First-principles data

compound & case & theory & calculated energy gap [eV] \\
\hline
ordered In0.5Ga0.5S & sheet, parallel bilayer, S-on-Ga stacking & r²SCAN+D3(BJ) & 1.76 \\